First-principles data

Task: estimate the r2SCAN meta-GGA result for WBC (P2/c, No. 13) (2/2 SL).
Answer: avg. distance from B to its 3 NNs 1.745 angstrom and avg. distance from C to its 3 NNs 1.656 angstrom